(101̄3)-oriented Zr₂V₃Al surface (space group P6₃/mmc) by DFT-r2SCAN => surface energy 1.98 J m⁻²
LaNiC2 (space group Amm2), (100) surface, no spin by DFT-r2SCAN => surface energy 1.55 J m⁻²
(312)-oriented HgZn₂Te₃ surface (space group Imm2) by DFT-r2SCAN => surface energy 0.25 J m⁻²
(001)-oriented ordered In₀.₂₅Ga₀.₅Al₀.₂₅Sb surface (space group P4̄2m) by r²SCAN+rVV10 => surface energy 0.76 J m⁻²
(100)-oriented TiSi₃₉C₄₀ surface (space group Cm) by DFT-r2SCAN (remark: may be polar) => surface energy 3.28 J m⁻²
(001)-oriented ordered Mg₀.₇₅Cd₀.₂₅Se₀.₁₂₅S₀.₈₇₅ surface (space group P4̄m2) by DFT-r2SCAN => surface energy 0.61 J m⁻²
chalcopyrite NaPN2 (space group I-42d), (001) surface by DFT-r2SCAN => surface energy 1.87 J m⁻²
Ba3Ca2Ge2N6 (space group C2/m), (11-1) surface by DFT-r2SCAN (remark: may be polar) => surface energy 1.01 J m⁻²
(100)-oriented GdMnFeO₅ surface (space group Pbam) by DFT-r2SCAN => surface energy 1.17 J m⁻²
BaNi3P7 (space group R3m), (11-23) surface by DFT-r2SCAN (remark: perhaps lowered by a distortion) => surface energy 0.32 J m⁻²
LiAl2F7 (space group C2/c), (311) surface by DFT-r2SCAN (remark: perhaps lowered by a distortion) => surface energy 0.76 J m⁻²
ErNi6Si4 (space group P-6m2), (0001) surface, no spin by DFT-r2SCAN => surface energy 2.05 J m⁻²
(311)-oriented BeCdAs₄ surface (space group F222) by r²SCAN+rVV10 (remark: may be polar) => surface energy 0.69 J m⁻²
(0001)-oriented Si₂Te₃ surface (space group P3̄) by DFT-r2SCAN => surface energy 0.02 J m⁻²
(103)-oriented Zn₃Sn₂P₄Te surface (space group F222) by r²SCAN+rVV10 => surface energy 0.84 J m⁻²
(21̄1̄3)-oriented ordered Na₂.₇₅Li₀.₂₅AlF₆ surface (space group R3̄) by DFT-r2SCAN => surface energy 0.64 J m⁻²
(021)-oriented Gd₂Mn₂Ni₅Cu₃ surface (space group Cmcm) by DFT-r2SCAN => surface energy 1.72 J m⁻²
(011̄1)-oriented HfNb₃C₄ surface (space group P3̄m1) by DFT-PBEsol => surface energy 2.69 J m⁻²
(114)-oriented CsZn₂P₂ surface (space group I4/mmm) by DFT-r2SCAN => surface energy 0.26 J m⁻²
(0001)-oriented YNbB₄ surface (space group P6/mmm) by DFT-r2SCAN => surface energy 2.78 J m⁻²
Cd5GeAs2S4 (space group P-4m2), (001) surface by DFT-r2SCAN => surface energy 0.56 J m⁻²
(110)-oriented Cu₃Sn₂Si₃P₆ surface (space group I4̄3m) by DFT-PBEsol (remark: may be polar) => surface energy 0.92 J m⁻²
(110)-oriented HfCu surface (space group P4/nmm) by DFT-r2SCAN => surface energy 1.90 J m⁻²
CdMnO3 (space group Pnma), (010) surface by r²SCAN+U (remark: may be polar) => surface energy 1.32 J m⁻²